{"formula": "PdPt₂SbTe", "sg": "P2₁/m, #11", "xc": "DFT (r2SCAN)", "mean distance between the antimony site and the 7 closest atoms [Å]": 2.771}